Computed values

Calculations on a (110)-oriented surface of tetragonal Hf2Ti3CN4 in I4mm, no. 107 (8.7 Å film) with r2SCAN meta-GGA yield a work function of 2.55 eV. With r2SCAN meta-GGA, we obtain for a (110) surface slab of TaRh2Al (about 10 Å thick, with In for the outermost Al) a work function of 4.56 eV.